Simulation summary

Q: What does LDA give for ordered CuIn0.5Ga0.5SeS (Fmm2) (remark: doubtful: it includes the strain energy of another functional's geometry)?
A: The ΔH_mix relative to Cu2InGaS4 (I-42m) and Cu2InGaSe4 (I-42m) is 6.613 meV/atom.